{"compound": "PtPdSi2", "space_group": "Pmc21", "method": "DFT (PBEsol)", "lattice parameter along the a axis [Å]": 3.547, "cell length b [Å]": 5.986, "c lattice constant [Å]": 5.541}